Computed values

## Li2MgCdAs2 [P-4m2]
PBEsol+D3(BJ) results
formation energy: -0.6 eV/atom

## Bi1 Ge1 Na1 Te3 [P3m1, no. 156], uniaxial strain ε = +1% along [0001]
DFT (PBEsol) results
electron band mass: 0.15 m₀

## vanadium boride (V$_3$B$_4$) [Immm, no. 71], 6 GPa
r2SCAN-L results
DOS within ~0.2 eV of E$_F$: 0.405 states/eV per atom

## Cd2 Mn1 N4 P1 [Fmm2, no. 42]
DFT (PBEsol) results
net magnetic moment μ: 0.0 μB per atom

## Sc2Pd6B [Fm-3m]
SevenNet-0 (machine-learned potential) results
bulk elastic modulus: 151 GPa

## Ge2 Nb1 Si2 Ti1 [C2, no. 5]
optB88-vdW results
DOS within ~0.2 eV of E$_F$: 0.345 states/eV per atom

## Hf1 Li2 Na2 O2 S2 [C2/m, no. 12]
HSE06 hybrid DFT results
formation energy: -1.9 eV/atom

## titanium cobalt tin silicide (Ti$_4$Co$_8$Sn$_3$Si) [R$\bar{3}$m, no. 166]
SevenNet-l3i5 (machine-learned potential) results
average volume per atom: 14 Å^3/atom